Computed values

According to PBE, a nanosheet of VMn2SbSe5 (remark: doubtful) has a work function φ of 5.1 eV.

According to PBEsol, intermetallic PdNi6In5 (Imm2, no. 44) (biaxially strained by +2% in the (001) plane) has a volume per atom of 17 Å3/atom.

At the PBE level, HgGeNAs (P3m1, no. 156) (remark: without LO-TO splitting) shows a highest phonon wavenumber at q = 0 (without LO–TO splitting) of 628 cm⁻¹.

According to PBE, magnesium scandium lutetium oxide (MgScLuO4) (Aem2, no. 39) (at a pressure of 6 GPa) has a volume per atom of 11 Å3/atom.

According to GFN1-xTB (tight binding), ordered W0.75Mo0.25S2 (P-6m2, no. 187) (at a pressure of 1.5 GPa) has a reciprocal of the direction-averaged inverse hole effective mass of 0.644 mₑ.

At the PBE level, Cu4SiCO6 (C2, no. 5) shows a volume per atom of 15 Å3/atom.

According to rigid-ion Morse (force field), calcium strontium tin oxide (CaSrSn2O6) (P4/mmm, no. 123) has a volume per atom of 13 Å3/atom.

According to HSE06, indium silver sulfide (In3Ag5S4) (Cm, no. 8) (remark: doubtful: the step to a band edge, which was taken from another method's bands, may not hold here) has a computed VBM–CBM gap of 0.2 eV.